Calculated properties

formula & symmetry & case & functional & remark & result & measured \\
\hline
Li2SnWO6 & R3 & Hg substituting for Li (site 1 of 2), 1 in 8 & DFT (r2SCAN) & - & substitution energy 5.9 eV & - \\
pyrite-type PdS2 & - & - & WC & doubtful: it includes the strain energy of another functional's geometry & formation energy -0.3 eV per atom & PdS2 (Pbca): formation enthalpy = -78.211 kJ/mol (298 K) \\